Calculated properties

Task: estimate the GGA-PBEsol result for Al<sub>2</sub>As<sub>5</sub>BGa<sub>2</sub> (Cm, no. 8) (Cm order with 53% unlike pairs) (remark: doubtful: it relaxed to a cell whose proportions differ from the given one's by over 8%).
Answer: energy relative to the Cm order with 58% unlike pairs 0.067 meV/atom

Task: estimate the LDA result for ordered Zn<sub>0.375</sub>Hg<sub>0.625</sub>Se<sub>0.5</sub>Te<sub>0.5</sub> (P3m1, no. 156) (Cm order with 50% unlike pairs) (remark: doubtful: it includes the strain energy of another functional's geometry).
Answer: energy relative to the Cm order with 58% unlike pairs -9.385 meV/atom